DFT results

Task: estimate the r2SCAN ΔSCF on r2SCAN+rVV10 geometries result for an F atom (bonded to 3 Ru of the surface) of the adsorbed product of the step MoF6 → MoF5* + F* on pristine Ru(0001) (coverage 0.99 per nm²) (remark: its lab check passed, but had no case like this; the product may have lower forms).
Answer: BE(F 1s) relative to the Fermi edge with single-line experimental calibration 683.17 eV

Task: estimate the PBEsol ΔSCF on r2SCAN+rVV10 geometries result for an F atom (in a molecule with no bond to the surface; bonded to S; F-S 1.55 Å; one of 2 alike) of intact adsorbed SF4 on a-Al$_2$O$_3$ with OH coverage of 7.2 nm⁻² (coverage 0.90 per nm²) (remark: its lab check passed, but had no case like this; one small patch, and a learned potential made the glass; the surface is metastable, as it has a lower form; partly dissociated, with a bond stretched by over 18%; at best metastable, as a reacted form is lower; less sure, as electrons probably drifted into a level that the hole pulls down).
Answer: F 1s core ionization energy (relative to the vacuum level of the surface with no adsorbate, calibrated using one experimental peak) 694.37 eV